Computed values

With HSE06, we obtain for K3Ba2RuO6 in C2/m a calculated least direct gap of 2.97 eV.
Calculations on NaCe(CO3)2 in Pmc2_1 with r2SCAN+U yield a calculated least direct gap of 1.97 eV.
Calculations on BiCuS in Pnma with HSE06 yield a calculated least direct gap of 0.36 eV and a calculated band gap with spin-orbit coupling of 0.00 eV.
With HSE06, we obtain for Li2AgAsO4 in I-42m a calculated least direct gap of 4.10 eV and a calculated band gap with spin-orbit coupling of 3.10 eV.
With HSE06, we obtain for Rb3CeBi2Te6 in C2/m a calculated least direct gap of 2.41 eV.
Calculations on Sr(SH)Cl in C2/m with HSE06 yield a calculated least direct gap of 5.12 eV and a calculated band gap with spin-orbit coupling of 5.06 eV.
Calculations on Ba3In2O5Se in P4/mmm with HSE06 yield a calculated least direct gap of 1.47 eV, a calculated band gap with spin-orbit coupling of 1.32 eV and a calculated least direct gap with spin-orbit coupling of 1.32 eV.
Calculations on TlSnVF6 in P1 with HSE06 yield a calculated least direct gap of 3.58 eV and a calculated band gap with spin-orbit coupling of 3.47 eV.
With HSE06, we obtain for MgHgSe2 in P-4m2 a calculated least direct gap of 1.51 eV, a calculated band gap with spin-orbit coupling of 1.39 eV and a calculated least direct gap with spin-orbit coupling of 1.39 eV.
With HSE06, we obtain for Y2S3 in R-3c a calculated least direct gap of 3.69 eV and a calculated band gap with spin-orbit coupling of 3.41 eV. In the lab, Y2S3 (monoclinic, P21/m) shows a band gap of 2.58 eV.
With HSE06, we obtain for KSmSiSe4 in P2_1 (remark: 4f levels left out) a calculated least direct gap of 3.09 eV.
Calculations on Ca2PbNpO6 in R3 with r2SCAN+U yield a calculated least direct gap of 2.35 eV and a calculated band gap with spin-orbit coupling of 1.93 eV.
Calculations on NaLa2PaO6 in R3 with r²SCAN yield a calculated least direct gap of 3.90 eV and a calculated band gap with spin-orbit coupling of 3.63 eV.
Calculations on Sr3YCoO6 in R-3c with HSE06 yield a calculated least direct gap of 4.38 eV and a calculated band gap with spin-orbit coupling of 4.32 eV.
With HSE06, we obtain for Ra2HfSnO6 in Fm-3m a calculated least direct gap of 5.36 eV, a calculated band gap with spin-orbit coupling of 5.32 eV and a calculated least direct gap with spin-orbit coupling of 5.32 eV.
With HSE06, we obtain for MoFeGe in F-43m a calculated least direct gap of 1.31 eV, a calculated band gap with spin-orbit coupling of 0.53 eV and a calculated least direct gap with spin-orbit coupling of 1.24 eV.
Calculations on C9H10N2O in P-1 with HSE06 yield a calculated least direct gap of 3.87 eV and a calculated band gap with spin-orbit coupling of 3.81 eV.
With HSE06, we obtain for Cs3Hg2CdCl9 in P-3m1 a calculated least direct gap of 1.74 eV, a calculated band gap with spin-orbit coupling of 1.22 eV and a calculated least direct gap with spin-orbit coupling of 1.69 eV.
With HSE06, we obtain for C2H8N8O6Sr in C2/c a calculated least direct gap of 4.68 eV and a calculated band gap with spin-orbit coupling of 4.60 eV.
Calculations on C20H14F2 in P2_1/c with HSE06 yield a calculated least direct gap of 3.16 eV and a calculated band gap with spin-orbit coupling of 3.12 eV.
Calculations on Rb2TcI2Br4 in C2/m with r2SCAN+rVV10 yield a calculated least direct gap of 1.54 eV and a calculated band gap with spin-orbit coupling of 1.34 eV.
Calculations on Na2Mn(NH2)4 in P2_1/c with r²SCAN yield a calculated least direct gap of 1.74 eV.
Calculations on CsSiTe3 in Cc with r2SCAN+rVV10 yield a calculated least direct gap of 1.41 eV and a calculated band gap with spin-orbit coupling of 1.28 eV.
With HSE06, we obtain for Rb2UNpSe6 in Fm-3m a calculated least direct gap of 0.70 eV.
With r²SCAN, we obtain for Na2BiPuO6 in R3 a calculated least direct gap of 1.12 eV and a calculated band gap with spin-orbit coupling of 0.74 eV.
With r²SCAN, we obtain for NaTl2AgF6 in R3 a calculated least direct gap of 2.27 eV and a calculated band gap with spin-orbit coupling of 2.16 eV.
Calculations on C14H18Cl2CrN2 in P-1 with HSE06 yield a calculated least direct gap of 3.99 eV.
With HSE06, we obtain for MnNbMoO6 in P4_2nm a calculated least direct gap of 1.88 eV.
With HSE06, we obtain for Na2Cu4S3 in C2/m a calculated least direct gap of 0.78 eV, a calculated band gap with spin-orbit coupling of 0.77 eV and a calculated least direct gap with spin-orbit coupling of 0.77 eV.
Calculations on Sr3LaAs3 in P2_13 with HSE06 yield a calculated least direct gap of 1.65 eV and a calculated band gap with spin-orbit coupling of 1.57 eV.
Calculations on melilite-type Pr2Be2SiO7 with HSE06 (remark: 4f levels left out) yield a calculated least direct gap of 6.60 eV.
With HSE06, we obtain for CaSn(H2PO2)6 in R-3 a calculated least direct gap of 6.26 eV, a calculated band gap with spin-orbit coupling of 6.12 eV and a calculated least direct gap with spin-orbit coupling of 6.27 eV.